Computed values

1. Zn4SbPN6 (Cm, No. 8): PET-OMAD-S (machine-learned potential) heat of formation -0.21 eV/atom
2. ordered Cd0.2Hg0.8Se0.2S0.2Te0.6 (Pm, No. 6): r2SCAN heat of formation -0.25 eV/atom
3. Ba2LaRuO6 (P-1, No. 2), Lu substituting for Ba (Lu_Ba), substituted fraction x = 1/6: r2SCAN+rVV10 (remark: not the ground state; doubtful: differences from other cells or methods may come from unequal k-meshes, smearings or other settings) largest on-site spin moment 1.653 Bohr magnetons
4. Ag9ZnAl2 (P4/mmm, No. 123), Cu substituting for Ag (Cu_Ag) (site 3 of 4), substituted fraction x = 1/18: r2SCAN (remark: doubtful: the k-mesh, or the interpolation on it, may be too coarse) lattice constant a 4.076 angstrom, length of lattice vector c 11.81 angstrom
5. EuAuAs (P63/mmc), Ge substituting for As, 1 in 8: r2SCAN DOS near EF (about ±0.4 eV) 2.418 states/eV per atom, spin polarization around the Fermi energy 97.09 %, total magnetization of the cell 55.21 Bohr magnetons, largest on-site spin moment 6.880 Bohr magnetons
6. Fe8Co2Si (C2/m): r2SCAN+rVV10 magnetic moment per atom 2.20 μB per atom
7. Cs4RuO4 (I4/m, No. 87), (001) surface, t_film = 11.8 Å: r2SCAN (remark: not the ground state) electron affinity 1.45 eV
8. Mg4IrRhGe2 (P-6m2, No. 187), (11-20) surface, t_film = 10.7 Å: HSE06 calculated E_gap 0.00 eV
9. HfTiCu (P4/nmm, No. 129), (110) surface, t_film = 8.6 Å: r2SCAN+rVV10 work function 4.11 eV
10. Bi2CuO4 (P4/ncc, No. 130), Se substituting for O (Se_O), substituted fraction x = 1/16: r2SCAN+D4 (remark: not the ground state) calculated widest gap in the density of states around EF 0.513 eV, calculated electronic gap between occupied and empty levels 0.513 eV; vs experiment: Bi2CuO4 (P4/ncc): band gap 1.8 eV (p-type)
11. Sc2Si3 (Fdd2, No. 43), (100) surface, t_film = 4.5 Å: HSE06 DOS near EF (about ±0.2 eV) 0.447 states/eV per atom
12. TiV2MoO10 (P4): r2SCAN+rVV10 calculated widest gap in the density of states around EF 1.610 eV, calculated electronic gap between occupied and empty levels 1.610 eV